Q: What does DD-PBE0 on HSE06 geometries give for interstitial Pt in alpha-Al2O3 [R-3c] (charge +1, spin 1/2, about C1 symmetry, nucleus: Pt with 5 O at 2.02 to 2.31 Å and 1 Al at 2.19 Å, part of the defect and with the most spin) (remark: transition-metal guests' couplings missed their lab check; the orbital term is left out, and may be large)?
A: The ¹⁹⁵Pt dipolar hyperfine constant A$_{dip}$ (A$_∥$ = A$_{iso}$ + 2A_dip) is -303 MHz.

Q: What does PBEsol on HSE06 geometries give for substitutional Pt (PtC) in C [Fd-3m] (charge +1, spin 1/2, about C3v symmetry, nucleus: Pt with 7 C at 1.86 to 2.52 Å, part of the defect, 1.86 Å from the atom with the most spin) (remark: transition-metal guests' couplings missed their lab check; the orbital term is left out, and may be large)?
A: The ¹⁹⁵Pt dipolar hyperfine constant A$_{dip}$ (A$_∥$ = A$_{iso}$ + 2A_dip) is 540 MHz.